Calculated properties

an extra Mo atom in amorphous SiOCN with 11% H, charge 0, mean over cells' lowest sites by r2SCAN (remark: this method missed its lab check; the glass is a bond-switching model) => NN distance around Mo 1.87 Å
molybdenum interstitial in amorphous Al2O3, q = +4, average of the lowest-energy sites of the cells by r2SCAN (remark: this method missed its lab check; a learned potential made the glass) => NN distance around Mo 1.88 Å
interstitial Mo in organosilicate glass (SiCOH) with CH2 making up a quarter of the inter-silicon bridges, q = 0, average of the lowest-energy sites of the cells by r2SCAN (remark: this method missed its lab check; the glass is a bond-switching model) => NN distance around Mo 1.73 Å
an extra Mo atom in amorphous Zr2Al2O7, charge +1, mean over cells' lowest sites by r2SCAN (remark: this method missed its lab check; a learned potential made the glass) => NN distance around Mo 2.04 Å
an extra Mo atom in amorphous GeSe2, charge +2, mean over cells' lowest sites by r2SCAN (remark: this method missed its lab check; a learned potential made the glass; the guest binds to a flaw of the glass in some cells) => NN distance around Mo 2.37 Å
cubic Al (Fm-3m), Mo replacing Al at the peak of the γ-surface path for a 1/6[11-2] displacement on (111) by r2SCAN => nearest-neighbour distance of Mo at the site closest to the fault plane 2.716 Å, Mo nearest-neighbour distance far from the fault plane 2.768 Å, relaxation volume Ω_rel in the bulk-like region distant from the fault -2.7 Å3
interstitial Mo atom in amorphous SiOC with 9% C and no H, q = +2, average of the lowest-energy sites of the cells by r2SCAN (remark: this method missed its lab check; the glass is a bond-switching model) => NN distance around Mo 2.13 Å
one Mo atom incorporated in the a-SiC:H network with 42% H, q = +1, average of the lowest-energy sites of the cells by r2SCAN (remark: this method missed its lab check; the glass is a bond-switching model) => NN distance around Mo 1.74 Å
molybdenum interstitial in amorphous Ga2O3, q = +4, average of the lowest-energy sites of the cells by r2SCAN (remark: this method missed its lab check; a learned potential made the glass) => NN distance around Mo 1.93 Å
one excess Mo atom in hydrogenated a-SiN at 20 at.% H, q = 0, average of the lowest-energy sites of the cells by r2SCAN (remark: this method missed its lab check; the glass is a bond-switching model) => NN distance around Mo 1.72 Å
interstitial Mo atom in phosphosilicate glass with P/Si ratio 1/8, q = +2, average of the lowest-energy sites of the cells by r2SCAN (remark: this method missed its lab check; the glass is a bond-switching model) => NN distance around Mo 2.07 Å
cubic Si (Fd-3m), Mo on an interstitial site at the Shockley partial with a 30° angle between Burgers vector and dislocation line, Burgers vector 1/6⟨112⟩, line along ⟨110⟩, glide plane (111), core structure: glide set, with its core atoms paired along the line, one defect per 15.4 Å of line by r2SCAN => nearest-neighbor distance of Mo at the dislocation core, charge state 0 2.4 Å, Löwdin charge on Mo at the dislocation core in charge state 0 0.12 e, distance of the lowest-energy site from the dislocation core centre, charge state 0 5.1 Å, excess Voronoi volume, in the undecorated dislocation core, of the lowest-energy site for defect charge 0 2.7 %
atomic Mo incorporated interstitially in silicon-rich a-SiN:H ([H] = 13 at.%), q = +3, average of the lowest-energy sites of the cells by r2SCAN (remark: this method missed its lab check; the glass is a bond-switching model; charge or spin leaves the guest in some cells; an electronic state is unsure) => NN distance around Mo 1.79 Å
cubic Ni (Fm-3m), Mo_Ni at the 1/2⟨110⟩ edge dislocation, slip vector 1/2⟨110⟩ on (111), line sense along ⟨112⟩, one defect per 8.7 Å of dislocation length by RPBE => shortest interatomic distance to Mo at the core 2.46 Å, Löwdin atomic charge of Mo at the dislocation core -0.10 e, Hirshfeld magnetic moment of Mo at the dislocation core 0.15 μB, core-centre distance of the minimum-energy site 1.2 Å, Voronoi excess volume of its most favourable core site before segregation 5.1 %
an extra Mo atom in amorphous Ta2O5, charge +4, mean over cells' lowest sites by r2SCAN (remark: this method missed its lab check; a learned potential made the glass) => NN distance around Mo 1.88 Å
cubic Rh (Fm-3m), Rh-site Mo impurity at the 60° dislocation (b = 1/2⟨110⟩), slip vector 1/2⟨110⟩ on (111), line sense along ⟨110⟩, one defect per 8.0 Å of dislocation length by PBEsol => bulk value of the shortest Mo bond length 2.64 Å, Löwdin atomic charge on Mo (bulk) 0.26 e